Ag(PF₆)₂ in P1̄
functional: r²SCAN+rVV10
electron mass (at 5° from b): 14 m_e

La₁₂SnGe₄S₂₈ in P1
functional: r2SCAN
hole mass (at 8° from a): 3.4 m_e
hole mass (at 22° from the normal to the ab plane): 7.4 m_e
hole mass (at 14° from the normal to the ac plane): 12 m_e

Zr₃Zn₂ in P4/mmm
functional: r2SCAN
reflectance (450 nm): 54 %
reflectance (550 nm): 55 %
reflectance (633 nm): 55 %
reflectance (650 nm): 54 %

C₈H₇NS in P2₁
functional: r²SCAN+rVV10
mean Bader basin volume (C): 10.9 Å³
mean Bader basin volume (H): 6.3 Å³
mean Bader basin volume (N): 21.4 Å³
mean Bader basin volume (S): 24.9 Å³

PbAu2Cl8 in I422
functional: r²SCAN+rVV10
hole mass (in the ab plane): 3.1 m_e
hole mass (along c): 3.8 m_e

KTlFeBr₅ in C2/c
functional: r²SCAN+U+rVV10
field gradient Vzz (K): -2.32 ×10²¹ V/m²
field gradient's asymmetry (K): 0.18
quadrupole coupling size (K): 3.38 MHz
highest NQR line (K): 1.70 MHz
field gradient Vzz (Tl): -22.2 ×10²¹ V/m²
field gradient's asymmetry (Tl): 0.56

LiPd2S3 in R-3m
functional: r²SCAN+rVV10 shifted to the HSE06 gap
refractive index at 589 nm (across c): 4.86
refractive index at 589 nm (along c): 3.36

Cs₃K₂CeF₉ in P3̄m1
functional: r²SCAN shifted to the HSE06 gap
refractive index at 589 nm (across c): 1.47
refractive index at 589 nm (along c): 1.49

Bi₃AuO₆ in P2/m
functional: r2SCAN
elastic constant (C11): 112 GPa
elastic constant (C12): 72.8 GPa
elastic constant (C13): 59.4 GPa
elastic constant (C22): 232 GPa
elastic constant (C23): 55.7 GPa
elastic constant (C33): 152 GPa

FeNbO4 in C2/m
functional: r²SCAN+U shifted to the HSE06 gap
onset of direct absorption at 1 per μm: 3.84 eV
computed onset above band gap: 0.15 eV
onset of direct absorption at 10 per μm: 4.08 eV
direct absorption at 589 nm: 0.00 per μm
efficiency of an ideal solar cell 0.5 μm thick by direct absorption: 0.2 %

La₄YGa₅ in P4/mmm
functional: r2SCAN
mean Bader basin volume (La): 24.7 Å³
mean Bader basin volume (Y): 17.3 Å³
mean Bader basin volume (Ga): 28.7 Å³

SrLa₂In₉ in P4/mmm
functional: r2SCAN
plasma frequency: 5.37 eV
rms Fermi velocity: 7.59 ×10⁵ m/s
resistivity times mean free path: 13.9 ×10⁻¹⁶ Ω m²
lowest plasma frequency: 5.31 eV
highest plasma frequency: 5.41 eV
resistivity times mean free path along best axis: 13.6 ×10⁻¹⁶ Ω m²